First-principles data

We ran HSE06 on r2SCAN geometries on an O atom (bonded to 2 Ga and 1 Zn; 3.76 Å from the defect) at interstitial H (charge -1; as a hydroxyl; nearest metals Zn at 2.5 Å, In at 2.7 Å, In at 2.7 Å, Ga at 2.9 Å and Ga at 3.6 Å) in amorphous InGaZnO4 of low density (4.75 g/cm³) (remark: such values missed their lab check; a learned potential made the glass; it may ionize in a larger cell; metals trap two of the electrons, and in HSE06 such forms are almost never as stable as charge +1) and found that its ¹⁷O quadrupole coupling C_Q (eQV_zz/h) is -4.66 MHz.